Computed values

Task: estimate the SevenNet-0+D3(BJ) (machine-learned potential) result for K2CdGeTe4 (I-4) (remark: doubtful: it relaxed to a cell whose proportions differ from the given one's by over 8%; without LO-TO splitting).
Answer: ω_max(Γ) 204 cm-1

Task: estimate the PET-OMAD-S (machine-learned potential) result for LaPdZnSi2 (I-4m2) (on the lattice of LaPdZnGe2) (remark: without LO-TO splitting).
Answer: ω_max(Γ) 343 cm-1